{"compound": "Pd3Te", "space_group": "I-4, #82", "method": "rev-vdW-DF2", "remark": "doubtful: it includes the strain energy of another functional's geometry", "formation energy [eV per atom]": -0.20}
{"compound": "FeCoNi6", "space_group": "Cmcm, #63", "method": "r2SCAN+rVV10", "remark": "doubtful: it includes the strain energy of another functional's geometry", "formation energy [eV per atom]": -0.06}
{"compound": "Ta3TiV6W2", "space_group": "R3m, #160", "method": "r2SCAN", "calculated density [g cm⁻³]": 11.35, "mean nearest-neighbour distance [Å]": 2.678, "lattice parameter a [Å]": 5.064, "unit cell dimension c [Å]": 24.99, "avg. distance from Ta to its 16 NNs [Å]": 3.010, "avg. distance from Ti to its 16 NNs [Å]": 3.008}
{"compound": "TaMoSi (010) surface", "space_group": "Ima2, #46", "system": "6.0 Å film", "method": "vdW-DF-cx", "remark": "doubtful: it includes the strain energy of another functional's geometry", "surface energy σ [J m-2]": 3.34}
{"compound": "Ni3Cu2Ga (010) surface", "space_group": "Cmmm, #65", "system": "10.9 Å film", "method": "r2SCAN", "work function Φ [eV]": 4.73}
{"compound": "FeCo8", "space_group": "I4/mmm, #139", "method": "PET-OMat-S (machine-learned potential)", "formation energy [eV per atom]": 0.01}
{"compound": "Bi4Sb2S2Te7", "system": "sheet", "method": "r2SCAN", "remark": "doubtful", "E_vac − E_CBM [eV]": 4.59}
{"compound": "Hf3Ti5N8", "space_group": "R-3m, #166", "method": "MS1", "remark": "doubtful: it includes the strain energy of another functional's geometry", "formation energy [eV per atom]": -1.73}
{"compound": "barium disilicide (BaSi2)", "space_group": "P4_332, #212", "method": "optB88-vdW", "calculated ε(lowest unoccupied) − ε(highest occupied) [eV]": 0.061}
{"compound": "Ni5Si2", "space_group": "P2/m, #10", "system": "Au at the Ni position (11-fold site), 1 in 20", "method": "optB86b-vdW", "D(E) averaged from about 0.4 eV below to about 0.4 eV above EF [states/eV per atom]": 0.557}
{"compound": "CaFeCoC2", "space_group": "I-4m2, #119", "system": "Sr at the Ca position, 1 in 5", "method": "HSE06", "D(E) averaged from about 0.4 eV below to about 0.4 eV above EF [states/eV per atom]": 0.214}
{"compound": "Zr4C2TeSe", "space_group": "P-6m2, #187", "system": "Sn at the Zr position (site 1 of 2), 1 in 16", "method": "r2SCAN+SOC", "remark": "doubtful: it includes the strain energy of another functional's geometry", "substitution energy E_sub [eV]": 5.41}
{"compound": "Ag2Cu3Al8 (110) surface", "space_group": "Cmmm, #65", "system": "20.5 Å film", "method": "r2SCAN+SOC", "remark": "doubtful", "work function Φ [eV]": 4.45}
{"compound": "TiSnPtS6", "space_group": "Cm", "system": "sheet, 1 layer", "method": "HSE06", "ionization potential [eV]": 6.77}
{"compound": "TiV6Mn2 (100) surface", "space_group": "C2/m, #12", "system": "13.2 Å film", "method": "HSE06", "calculated VBM–CBM gap [eV]": 0.00}
{"compound": "Hg4ZnSeTe4", "space_group": "I-4, #82", "method": "HSE06", "calculated largest energy gap near the Fermi level [eV]": 0.282, "calculated ε(lowest unoccupied) − ε(highest occupied) [eV]": 0.282}
{"compound": "CaMg5Cu2 (010) surface", "space_group": "Immm, #71", "system": "8.2 Å film", "method": "r2SCAN+rVV10", "calculated VBM–CBM gap [eV]": 0.00}
{"compound": "Pd2PtGe2", "space_group": "Cmc21", "system": "(010) surface, 13.6 Å film", "method": "SevenNet-l3i5 (machine-learned potential)", "surface energy σ [J m-2]": 0.80}
{"compound": "Mg5Ag4Zn", "space_group": "P4/mmm", "system": "neutral Zn vacancy, 40-atom cell, from the pure elements", "method": "AM05", "remark": "doubtful: it includes the strain energy of another functional's geometry", "defect formation enthalpy ΔHf [eV]": 0.53}
{"compound": "FeCuO", "space_group": "P4/nmm, #129", "method": "PBEsol+DMFT", "remark": "not the ground state", "largest local d moment surviving at long times in the paramagnet [Bohr magnetons]": 3.753, "largest unscreened (instantaneous) d-shell local moment [Bohr magnetons]": 3.792}
{"compound": "Zr3NiCu2Al3", "space_group": "P-62m, #189", "method": "r2SCAN", "D(E) averaged from about 0.4 eV below to about 0.4 eV above EF [states/eV per atom]": 0.522}
{"compound": "chalcopyrite GaAlAs2 (110) surface", "space_group": "I-42d, #122", "system": "14.0 Å film", "method": "r2SCAN", "surface energy σ [J m-2]": 0.80}
{"compound": "Y2ScGa9", "space_group": "P4/mmm, #123", "system": "neutral native Y interstitial, 24-atom cell, from the pure elements", "method": "PET-OMat-S (machine-learned potential)", "defect formation enthalpy ΔHf [eV]": 1.27}
{"compound": "InAlAsSb (100) surface", "space_group": "Pmn2_1, #31", "system": "10.8 Å film", "method": "LDA", "ionization potential [eV]": 5.17}
{"compound": "MgV2Cl6", "space_group": "C2/m, #12", "method": "HSE06+D3(BJ)", "remark": "not the ground state", "net spin moment [μ_B/atom]": 0.67}
{"compound": "Hg3S2Se (010) surface", "space_group": "Cc, #9", "system": "19.0 Å film", "method": "PBEsol", "remark": "doubtful: the gap is so narrow that the bands may be crossed or inverted", "calculated smallest direct gap [eV]": 0.104}
{"compound": "AgIBr2 (100) surface", "space_group": "C2/m, #12", "system": "11.0 Å film", "method": "PBEsol", "surface energy σ [J m-2]": 0.09}
{"compound": "beta′-Mg9Si5", "system": "Sb at the Mg position (11-fold site), 1 in 18", "method": "HSE06", "substitution energy E_sub [eV]": 1.54}
{"compound": "La2Au4Ga3Sb", "space_group": "P-4m2, #115", "system": "neutral Ga-on-La antisite, 30-atom cell", "method": "HSE06", "D(E) averaged from about 0.4 eV below to about 0.4 eV above EF [states/eV per atom]": 0.369}
{"compound": "AuCu2GeTe4", "space_group": "I-42m", "system": "neutral Cu vacancy, 32-atom cell, from the pure elements", "method": "SG4", "remark": "doubtful: it includes the strain energy of another functional's geometry", "defect formation enthalpy ΔHf [eV]": 0.70}
{"compound": "Cd3HgS4", "space_group": "Pmn2_1, #31", "method": "HSE06", "calculated VBM–CBM gap [eV]": 1.74}
{"compound": "Y2BiO2", "space_group": "I4/mmm, #139", "system": "Ge at the Bi position, 1 in 5", "method": "HSE06", "D(E) averaged from about 0.4 eV below to about 0.4 eV above EF [states/eV per atom]": 0.131}